Simulation summary

compound; space group; system; method; remark; result
PtHfGe₂; Pmn2₁; (100) facet, 3.9 Å film; PBEsol; -; ionization potential 4.10 eV
Bi₂SSeTe; R3m; -; RPBE+D3; -; calculated smallest direct gap 0.457 eV
Ta; Im-3m; (111) surface, 7.6 Å film; LDA; -; density of states within about 0.2 eV of the Fermi level 1.151 states/eV per atom
InGa₂AsSb₂; P3m1; -; r²SCAN; -; density of states within about 0.4 eV of the Fermi level 0.060 states/eV per atom
WGeSi; I4mm; (100) facet, 4.9 Å film; PBEsol; -; "mean distance to the nearest neighbour 2.510 Å; distance between the film's outermost nuclei 3.571 Å; shortest distance between two atoms 2.414 Å"
NbWS₂Se₂; P3m1; Cr(Nb) center, 1 in 4; vdW-DF-cx; doubtful: it includes the strain energy of another functional's geometry; substitution energy 1.16 eV
beta-SiC; -; Cᵢ⁰ center, 54-atom cell, Si-rich; PBE+D3; doubtful: it includes the strain energy of another functional's geometry; formation energy 7.46 eV
Ta₂HfC₃; Immm; (001) facet, 19.2 Å film; PBE; -; surface energy 3.60 J/m²